DFT results

[HSE06 ΔSCF on r2SCAN+rVV10 geometries] dried a-SiO2 slab with a free OH coverage of 1.4 nm⁻² and strained Si exposed at the surface, C atom (bonded to 2 H and 2 C) of intact adsorbed Si(nPr)(OMe)3, surface concentration Γ = 0.69 nm⁻² (remark: its lab check passed, but had no case like this; one small patch, and a learned potential made the glass; the surface is metastable, as it has a lower form): binding energy E_b of the carbon 1s level with respect to the vacuum level of the surface without adsorbates (calibrated to one measured line) = 291.32 eV